r2SCAN+SOC predicts that MgSn3N (Pm-3m) has a density of electronic states g(E) within roughly 0.2 eV on either side of the Fermi level of 0.829 states/eV per atom.